Q: What does r²SCAN+rVV10 give for PaOI$_2$ (R3m, rhombohedral) (T = 600 K)?
A: The median mean free path of heat-carrying phonons is 13 nm, the median velocity of the phonons responsible for heat conduction is 1.9 km/s and the median relaxation time of heat-carrying phonons is 6.1 ps.

Q: What does DFT-r2SCAN give for Ca2LaTaN4 (Pmn21) (at 300 K)?
A: The median mean free path of heat-carrying phonons is 68 nm, the median velocity of the phonons responsible for heat conduction is 2.7 km/s and the median relaxation time of heat-carrying phonons is 26 ps.

Q: What does r²SCAN+rVV10 give for BiYSe$_3$ (P2$_1$/m, monoclinic) (T = 300 K)?
A: The median mean free path of heat-carrying phonons is 35 nm, the median velocity of the phonons responsible for heat conduction is 1.5 km/s and the median relaxation time of heat-carrying phonons is 23 ps.

Task: estimate the r²SCAN+U result for erbium manganite (Pnma, orthorhombic) (T = 600 K).
Answer: median mean free path of heat-carrying phonons 9.4 nm, median velocity of the phonons responsible for heat conduction 2.7 km/s and median relaxation time of heat-carrying phonons 3.6 ps

Q: What does DFT-r2SCAN give for elpasolite ErNaCs$_2$F$_6$ (T = 300 K)?
A: The median mean free path of heat-carrying phonons is 17 nm, the median velocity of the phonons responsible for heat conduction is 1.8 km/s and the median relaxation time of heat-carrying phonons is 7.4 ps.

Task: estimate the DFT-r2SCAN result for CuLuO$_2$ (R$\bar{3}$m, rhombohedral) (T = 600 K).
Answer: median mean free path of heat-carrying phonons 57 nm, median velocity of the phonons responsible for heat conduction 2.8 km/s and median relaxation time of heat-carrying phonons 18 ps

Q: What does DFT-r2SCAN give for monoclinic silicon pyrophosphate (T = 600 K)?
A: The median mean free path of heat-carrying phonons is 5.2 nm, the median velocity of the phonons responsible for heat conduction is 3.4 km/s and the median relaxation time of heat-carrying phonons is 1.5 ps.

Q: What does DFT-r2SCAN give for alpha-triphosphorus pentanitride (C2/c, monoclinic) (T = 600 K)?
A: The median mean free path of heat-carrying phonons is 3.1 nm, the median velocity of the phonons responsible for heat conduction is 4.2 km/s and the median relaxation time of heat-carrying phonons is 0.79 ps.

Task: estimate the r²SCAN+U result for CrTiWO6 (P42nm) (at 300 K).
Answer: median mean free path of heat-carrying phonons 57 nm, median velocity of the phonons responsible for heat conduction 3.5 km/s and median relaxation time of heat-carrying phonons 14 ps

Q: What does r²SCAN+rVV10 give for VPbO$_3$Cl (Pnma, orthorhombic) (T = 300 K)?
A: The median mean free path of heat-carrying phonons is 3.5 nm, the median velocity of the phonons responsible for heat conduction is 2.5 km/s and the median relaxation time of heat-carrying phonons is 1.0 ps.

Q: What does DFT-r2SCAN give for RhGaO$_3$ (R$\bar{3}$, rhombohedral) (T = 300 K)?
A: The median mean free path of heat-carrying phonons is 88 nm, the median velocity of the phonons responsible for heat conduction is 4.0 km/s and the median relaxation time of heat-carrying phonons is 21 ps.

Task: estimate the DFT-r2SCAN result for beta-ZnPrPO (R$\bar{3}$m, rhombohedral) (T = 300 K).
Answer: median mean free path of heat-carrying phonons 82 nm, median velocity of the phonons responsible for heat conduction 2.8 km/s and median relaxation time of heat-carrying phonons 26 ps

Q: What does DFT-r2SCAN give for PdGeF$_6$ (R$\bar{3}$, rhombohedral) (T = 300 K)?
A: The median mean free path of heat-carrying phonons is 44 nm, the median velocity of the phonons responsible for heat conduction is 3.1 km/s and the median relaxation time of heat-carrying phonons is 14 ps.

Task: estimate the DFT-r2SCAN result for Ga$_2$Sr$_3$N$_4$ (Pnna, orthorhombic) (T = 600 K).
Answer: median mean free path of heat-carrying phonons 9.3 nm, median velocity of the phonons responsible for heat conduction 2.5 km/s and median relaxation time of heat-carrying phonons 3.2 ps

Q: What does DFT-r2SCAN give for hexagonal tantalum disilicide (T = 300 K)?
A: The median mean free path of heat-carrying phonons is 180 nm, the median velocity of the phonons responsible for heat conduction is 3.8 km/s and the median relaxation time of heat-carrying phonons is 39 ps.

Q: What does DFT-r2SCAN give for wurtzite BeO (P63mc) (at 300 K)?
A: The median mean free path of heat-carrying phonons is 100 nm, the median velocity of the phonons responsible for heat conduction is 6.7 km/s and the median relaxation time of heat-carrying phonons is 15 ps.

Q: What does DFT-r2SCAN give for platinum(II) sulfide (P4$_2$/m, tetragonal) (T = 600 K)?
A: The median mean free path of heat-carrying phonons is 71 nm, the median velocity of the phonons responsible for heat conduction is 2.1 km/s and the median relaxation time of heat-carrying phonons is 36 ps.

Q: What does DFT-r2SCAN give for NaErS2 (R-3m) (at 600 K)?
A: The median mean free path of heat-carrying phonons is 9.2 nm, the median velocity of the phonons responsible for heat conduction is 2.3 km/s and the median relaxation time of heat-carrying phonons is 4.1 ps.

Q: What does r²SCAN+U give for MoV$_2$CrO$_6$ (R3, rhombohedral) (T = 300 K)?
A: The median mean free path of heat-carrying phonons is 68 nm, the median velocity of the phonons responsible for heat conduction is 3.9 km/s and the median relaxation time of heat-carrying phonons is 16 ps.

Task: estimate the r²SCAN+rVV10 result for CuLaBaS$_3$ (Pnma, orthorhombic) (T = 300 K).
Answer: median mean free path of heat-carrying phonons 21 nm, median velocity of the phonons responsible for heat conduction 2.0 km/s and median relaxation time of heat-carrying phonons 11 ps

Task: estimate the r²SCAN+rVV10 result for SnIn$_2$MgAs$_4$ (I$\bar{4}$2m, tetragonal) (T = 300 K).
Answer: median mean free path of heat-carrying phonons 260 nm, median velocity of the phonons responsible for heat conduction 2.1 km/s and median relaxation time of heat-carrying phonons 110 ps

Task: estimate the r²SCAN+rVV10 result for Mg3MnTe4 (P-4m2) (at 300 K).
Answer: median mean free path of heat-carrying phonons 160 nm, median velocity of the phonons responsible for heat conduction 1.9 km/s and median relaxation time of heat-carrying phonons 88 ps

Task: estimate the DFT-r2SCAN result for SnRhCa$_2$O$_6$ (P2$_1$/c, monoclinic) (T = 300 K).
Answer: median mean free path of heat-carrying phonons 37 nm, median velocity of the phonons responsible for heat conduction 3.4 km/s and median relaxation time of heat-carrying phonons 9.5 ps

Q: What does r²SCAN+rVV10 give for Ag2BeSiTe4 (I-4) (300 K)?
A: The median mean free path of heat-carrying phonons is 40 nm, the median velocity of the phonons responsible for heat conduction is 1.6 km/s and the median relaxation time of heat-carrying phonons is 20 ps.

Q: What does DFT-r2SCAN give for CuLaSeS (P2$_1$/c, monoclinic) (T = 300 K)?
A: The median mean free path of heat-carrying phonons is 25 nm, the median velocity of the phonons responsible for heat conduction is 2.2 km/s and the median relaxation time of heat-carrying phonons is 9.7 ps.

Task: estimate the r²SCAN+rVV10 result for AmKSe$_4$ (P4/nbm, tetragonal) (T = 300 K).
Answer: median mean free path of heat-carrying phonons 18 nm, median velocity of the phonons responsible for heat conduction 1.7 km/s and median relaxation time of heat-carrying phonons 10 ps

Task: estimate the DFT-r2SCAN result for AuY$_3$O$_6$ (P$\bar{1}$, triclinic) (T = 600 K).
Answer: median mean free path of heat-carrying phonons 37 nm, median velocity of the phonons responsible for heat conduction 3.1 km/s and median relaxation time of heat-carrying phonons 10 ps

Q: What does r²SCAN+rVV10 give for tungsten sulfoselenide (P$\bar{3}$m1, trigonal) (T = 600 K)?
A: The median mean free path of heat-carrying phonons is 92 nm, the median velocity of the phonons responsible for heat conduction is 2.8 km/s and the median relaxation time of heat-carrying phonons is 24 ps.

Q: What does r²SCAN+rVV10 give for ordered Ba$_{0.25}$Sr$_{0.25}$Ca$_{0.5}$Se (P2/m, monoclinic) (T = 600 K)?
A: The median mean free path of heat-carrying phonons is 18 nm, the median velocity of the phonons responsible for heat conduction is 2.2 km/s and the median relaxation time of heat-carrying phonons is 7.4 ps.

Q: What does r²SCAN+rVV10 give for Al$_2$TeSe$_2$ (I4$_1$md, tetragonal) (T = 600 K)?
A: The median mean free path of heat-carrying phonons is 80 nm, the median velocity of the phonons responsible for heat conduction is 1.9 km/s and the median relaxation time of heat-carrying phonons is 31 ps.

Task: estimate the DFT-r2SCAN result for SnAlCuS$_4$ (Imma, orthorhombic) (T = 600 K).
Answer: median mean free path of heat-carrying phonons 50 nm, median velocity of the phonons responsible for heat conduction 3.1 km/s and median relaxation time of heat-carrying phonons 14 ps

Task: estimate the DFT-r2SCAN result for SnCuBiS$_4$ (Imma, orthorhombic) (T = 300 K).
Answer: median mean free path of heat-carrying phonons 45 nm, median velocity of the phonons responsible for heat conduction 1.9 km/s and median relaxation time of heat-carrying phonons 21 ps